Li2SrSe2 in P-3m1, (11-20) surface, 6.4 Å film by MACE-MPA-0 (machine-learned potential) -> surface energy per unit area 0.56 J/m²
SnTiSe₄ in P3̄m1, Sb_Ti, substituted fraction x = 1/6 by rVV10 -> substitutional energy 2.56 eV
NiPd₂Te₆(010) surface in C2/m, d_slab = 8.0 Å by r2SCAN -> work function φ 4.75 eV
SnAg₂BeS₄(100) surface in I4̄, d_slab = 11.3 Å by HISS -> calculated Eg (direct) 2.924 eV
corundum-type V₂O₃, P_O, substituted fraction x = 1/24 by r2SCAN (remark: doubtful) -> maximum spin magnetic moment on a single atom 1.598 Bohr magnetons
GaLuB₂O₅N in P1, well-separated dopants by HISS -> calculated largest spacing between adjacent energy levels near the Fermi level 4.139 eV, calculated gap between the highest occupied and lowest unoccupied levels 4.139 eV, total spin magnetic moment of the cell 2 Bohr magnetons, maximum spin magnetic moment on a single atom 0.522 Bohr magnetons
SbTe in P3̄m1, P_Sb (site 2 of 3), substituted fraction x = 1/24 by PET-OMat-S (machine-learned potential) (remark: doubtful: it includes the strain energy of another functional's geometry) -> substitutional energy 0.84 eV
CrCo2Ge in Fm-3m, (110) surface, 6.0 Å film by PBEsol -> work function φ 4.70 eV
Cs4Cu3NiAs4 in P1 by HSE06 -> calculated energy band gap 0.00 eV
ordered Cd₀.₂₅Zn₀.₇₅S₀.₇₅Se₀.₂₅ in Cm by N12-SX -> calculated Eg (direct) 2.764 eV
ordered Zr₀.₅Ti₀.₅GeTe in P4mm by SOGGA -> V/N 19.6 Å3/atom
InHgCuTe₃ in Cm by r2SCAN+D3(BJ)-ATM+SOC (remark: doubtful: it includes the strain energy of another functional's geometry) -> E_form -0.29 eV atom⁻¹